Simulation summary

LiMg2(0001) surface in P63/mmc, 15.1 Å thick
functional: PBE
γ_surf: 0.69 J/m^2

Al4Te2SeS, 2D sheet
functional: revPBE+D3
remark: doubtful: it includes the strain energy of another functional's geometry
E_form: -0.48 eV/atom

Li2Au5(100) surface in C2/m, 14.0 Å thick
functional: PBEsol
mean nearest-neighbour distance: 2.722 Å
slab thickness d between the centres of the outermost atoms: 13.13 Å
min. internuclear distance: 2.658 Å

BaSr3Al2Nb2O12 in I4mm
functional: PBEsol
cell volume per atom: 12.1 Å³/atom

Tl2O in R-3m, 2D sheet, 4-layer
functional: PBEsol+D3(BJ)
valence band maximum below the vacuum level: 4.50 eV

Hf5Zr in P-6m2
functional: PBEsol
mean density of states in a window of roughly ±0.4 eV centred on EF: 0.891 states/eV per atom
enthalpy of mixing ΔH_mix with respect to pure P6/mmm zirconium and P6/mmm hafnium: -11.23 meV/atom

TaWGe2Si2, (100) film, about 8 Å thick (on the ordered crystal's own axes), with C for the outermost Ge
functional: PBE
work function φ: 4.51 eV

diamond-cubic Ge(311) surface, slab thickness 8.7 Å, H-passivated
functional: PBE
electron affinity: 3.71 eV

BaFeCoAs2(100) surface in I-4m2, 5.9 Å thick
functional: optB86b-vdW
remark: doubtful
mean density of states in a window of roughly ±0.2 eV centred on EF: 1.133 states/eV per atom

TaPbPCl in P3m1, 2D sheet, 1 monolayer
functional: SevenNet-l3i5 (machine-learned potential)
remark: doubtful: it includes the strain energy of another functional's geometry
E_form: -0.61 eV/atom

Sn4As3P in Pm-3m, Se substituting for As, 1 in 12
functional: PBEsol
lattice parameter a: 5.683 Å
⟨dNN⟩ (dopant site, 6-fold coordination): 2.889 Å
relative change in volume per atom: 0.550 %

NbWSe4 in P-6m2, neutral Nb on the W site (Nb_W), 24-site supercell
functional: PBE
remark: doubtful
mean density of states in a window of roughly ±0.4 eV centred on EF: 0.525 states/eV per atom

NbSn2S4Se2 in Cm
functional: LDA
remark: doubtful: it includes the strain energy of another functional's geometry
E_form: -0.60 eV/atom

HfTi3(0001) surface in P63/mmc, 7.0 Å thick
functional: PBEsol
γ_surf: 2.10 J/m^2

LaAlO3 in I4/mcm, neutral Al vacancy defect (Vac_Al), 40-site supercell
functional: PBE
total spin magnetic moment of the cell: 2.999 μB
largest local spin magnetic moment μ_spin: 0.203 μB

ScTaO4 in Pc
functional: PBE0
calculated largest spacing between adjacent energy levels near the Fermi level: 4.970 eV
calculated ε(lowest unoccupied) − ε(highest occupied): 4.970 eV

α-MoCl3, 2D sheet, 2-layer
functional: rev-vdW-DF2
electron affinity: 5.07 eV

CdZnAl2Ga2O8 in Imm2
functional: PBEsol
remark: doubtful
hole conductivity effective mass (directional harmonic mean): 1.000 mₑ

BeCl2 in P-3m1, 2D sheet, 1 monolayer
functional: r2SCAN+D3(BJ)
valence band maximum below the vacuum level: 8.00 eV

FeNi3B4 in Amm2
functional: SevenNet-l3i5 (machine-learned potential)
remark: doubtful: it relaxed to a cell whose proportions differ from the given one's by over 8%
lowest Γ-point phonon frequency excluding acoustic modes (imaginary reported as negative): 106.9 cm⁻¹

CsCl-type VFe(110) surface, 4.0 Å thick
functional: r2SCAN+rVV10
remark: doubtful
mean density of states in a window of roughly ±0.2 eV centred on EF: 0.737 states/eV per atom
spin polarization near the Fermi level: -13.84 %
largest local spin magnetic moment μ_spin: 2.117 μB

Ga2TeSe in R3m, As substituting for Te, under -1% of biaxial strain in the (0001) plane (on the ordered crystal's own axes), 1 in 7
functional: PBE+D3(BJ)
substitution energy: 0.76 eV

WMoSSe3 in P3m1, neutral Mo on the S site (Mo_S), 24-site supercell
functional: rev-vdW-DF2
avg. 1NN radial relaxation around the defect (+ outward, − inward): -0.056 Å
largest host-atom relaxation distance: 0.076 Å

Mn3As2 in C2/m
functional: SevenNet-l3i5 (machine-learned potential)
cell volume per atom: 14.1 Å³/atom

GeZrO4(100) surface in Cmmm, 6.6 Å thick
functional: PBE
valence band maximum below the vacuum level: 7.87 eV

InGa2P3 in I-4m2, neutral H in an interstitial position (H_i), relative to the pure elements, supercell of 30 atoms
functional: PBEsol
formation energy E_f: 1.72 eV

AlBN2 in P3m1
functional: PBE0@PBE
calculated largest spacing between adjacent energy levels near the Fermi level: 6.160 eV
calculated ε(lowest unoccupied) − ε(highest occupied): 6.160 eV

ZnGeN2 in R-3m, neutral N vacancy defect (Vac_N), 28-site supercell
functional: r2SCAN
avg. 1NN radial relaxation around the defect (+ outward, − inward): -0.060 Å
largest host-atom relaxation distance: 0.219 Å

Ba2LaNbO6 in C2/m
functional: WC
remark: doubtful: it includes the strain energy of another functional's geometry
E_form: -3.19 eV/atom

1T-HfS2 in P-3m1, sheet, 2 layers
functional: rVV10
hole conductivity effective mass (directional harmonic mean): 0.269 mₑ

MgZnO2 in P3m1, Cu substituting for Zn (site 1 of 2), 1 in 8
functional: PBEsol
lattice parameter a: 3.262 Å
unit-cell parameter c: 10.28 Å
⟨dNN⟩ (dopant site, 4-fold coordination): 1.983 Å
relative change in volume per atom: -0.181 %

ScGa2AlO6 in R3
functional: PBEsol
lattice parameter a: 5.042 Å
unit-cell parameter c: 13.41 Å